transition-state theory on HSE06-D3(BJ)//r²SCAN+rVV10 gives the etch step Cl2(g) → Cl (on 1 As) + Cl (on 1 Ga) (Cl2 breaking its Cl-Cl bond) on bare In0.5Ga0.5As(110) (1.46 nm² cell) (remark: not checked against measurements; the alloy is an ordered stand-in) a log10 of the rate constant of crossing the barrier in s⁻¹ (from the start of the path, 25 °C) of 11.1, a log10 of the rate constant of crossing the barrier in s⁻¹ (from the start of the path, 250 °C) of 11.7 and a log10 of the rate constant of crossing the barrier in s⁻¹ (from the start of the path, 600 °C) of 11.9.
PBEsol on r²SCAN geometries gives one impact of a neutral 25 eV Ar atom on Si(111), with one H on each top Si atom, after 7.8 exchanges per nm² of H for F (incident along the normal, aimed at a point 0.1 Å from the highest Si atom, on a line that passes 0.10 Å from F 1.6 Å above the top and 0.10 Å from Si at the top, slab at 0 K, at the moment of the greatest force on the projectile) (remark: not checked against measurements; one trajectory, not a mean) a potential energy (relative to the slab at rest and the projectile far away) of 11.82 eV.
r2SCAN meta-GGA gives a Zn atom (bonded to 3 O; to 4 O without the defect; 2.07 Å from the defect) at an O vacancy (charge 0; the missing O was bonded to 1 Ga and 2 Zn; nearest metals Ga at 1.5 Å, Zn at 1.5 Å, Zn at 2.1 Å, Ga at 3.2 Å and Zn at 3.4 Å) in amorphous Ga-Zn oxide (Ga:Zn = 1:2) (remark: such values missed their lab check; a learned potential made the glass) a quadrupole coupling C_Q of ⁶⁷Zn of 26.1 MHz and a field-gradient asymmetry η of 0.73.
HSE06 hybrid DFT predicts that an osmium substitutional on aluminum (Os_Al) in wurtzite AlN (charge -2, spin 3/2, about C3v symmetry, nucleus: Os with 4 N at 2.10 to 2.21 Å, part of the defect and with the most spin) (remark: transition-metal guests' couplings missed their lab check; the orbital term is left out, and may be large; the isotropic part lacks core polarization; in a test radical the isotropic part was over 25% off the all-electron value) has an axial ¹⁸⁹Os hyperfine coupling b (A∥ = a + 2b) of 10.1 MHz.
HSE06 on r²SCAN geometries gives an O atom (bonded to 4 In; 2.67 Å from the defect) at interstitial H (charge -1; as H on metal; nearest metals Zn at 1.7 Å, In at 1.9 Å, In at 2.7 Å, In at 3.1 Å and In at 3.2 Å) in a-In-Zn-O (cation ratio In:Zn = 2:1) (remark: such values missed their lab check; a learned potential made the glass; usually not the lowest form at this charge) a quadrupole coupling C_Q of ¹⁷O of -2.73 MHz.
r²SCAN+rVV10//rev-vdW-DF2 gives H2O* → OH* + H* on Rh(111) precovered with 3.0 CH2CHCH2/nm² (1.01 nm² of surface per periodic cell) (remark: not checked against measurements; the slab's lower magnetic state isn't used) a reaction energy (each species adsorbed separately) of -0.31 eV.
LAK on r²SCAN geometries predicts that an O atom (neighbours In at 2.12 Å (which has 4 O), In at 2.21 Å (6 O), In at 2.26 Å (5 O), In at 2.27 Å (6 O); 2.71 Å from the defect) at an O vacancy holding one H (charge 0; as H on metal; the missing O was bonded to 3 In; nearest metals In at 2.0 Å, In at 2.1 Å, In at 2.1 Å, Ga at 3.5 Å and In at 3.8 Å) in amorphous In-Ga-Zn oxide (In:Ga:Zn = 3:1:1) (remark: not checked against measurements; a learned potential made the glass; it may ionize in a larger cell; this form is never the stable one in HSE06) has an isotropic ¹⁷O hyperfine coupling of -64.7 MHz, a principal ¹⁷O hyperfine value (smallest in size) of -55.2 MHz, a principal ¹⁷O hyperfine value (middle in size) of -55.7 MHz and a principal ¹⁷O hyperfine value (largest in size) of -83.2 MHz.
LAK on r²SCAN geometries predicts that an O atom (bonded to 3 Ga; to 1 In and 2 Ga without the defect; 2.40 Å from the defect) at an O vacancy holding two H (charge 0; as two H on metals; the missing O was bonded to 1 In, 1 Ga and 1 Zn; nearest metals Ga at 1.7 Å, Zn at 2.1 Å, In at 2.3 Å, Ga at 3.3 Å and Ga at 3.7 Å) in amorphous In-Ga-Zn-O (In:Ga:Zn = 1:4:1) (remark: such values missed their lab check; a learned potential made the glass) has a quadrupole coupling C_Q of ¹⁷O of 6.83 MHz.
r²SCAN with semicore states gives an O atom (bonded to 3 In and 1 Zn at 1.93 to 2.29 Å) in amorphous In-Ga-Zn-O (In:Ga:Zn = 4:1:1) (defect-free, melt-quenched sample 6) (remark: such values missed their lab check; a learned potential made the glass) a quadrupole coupling C_Q of ¹⁷O of -2.23 MHz.
ωB97M-V/SMD//B3LYP-D4 with no outer waters gives the aqueous conversion of [Ce(C4H5NO4)(H2O)6]⁺ (tricapped trigonal prismatic, doublet, ligand bound by 1 amine N and 2 carboxyl O) to [Ce(C4H6NO4)(OH)(H2O)5]⁺ (square antiprismatic, doublet, ligand bound by 2 carboxyl O, protonated at amine N) (balanced by liquid water; ligand, in any protonation state: iminodiacetate) (remark: not checked against measurements; a structure keeps a stray imaginary mode) a standard Gibbs energy change at 25 °C of 31.1 kJ/mol.
optB88-vdW on rev-vdW-DF2 geometries gives an ordered monolayer of C6H6O (R-OH → RO* + H*, R = phenyl, H* on a surface anion) on bare hexagonal La2O3(0001) (2-molecule cell, 2.99 molecules/nm²) (remark: this kind of calculation missed its lab check; such changes were mostly too negative; includes a rearrangement of the surface) a change in work function on coating (the step in the vacuum level, with no band bending) of -0.53 eV.
rev-vdW-DF2//r²SCAN+rVV10 predicts that ZnEt2 adsorbed on bare 4H-SiC(11-20) (non-dissociative adsorption, θ = 0.93 nm⁻²) (remark: the same calculation in r2SCAN+rVV10 missed its lab check; at best metastable, as a reacted form is lower in r2SCAN+rVV10) has an adsorption energy (negative if bound) of -2.56 eV.